Calculated properties

compound & space group & method & bulk modulus [GPa] \\
\hline
monoclinic Mn$_2$P$_2$S$_7$ & C2, #5 & r2SCAN & 26 \\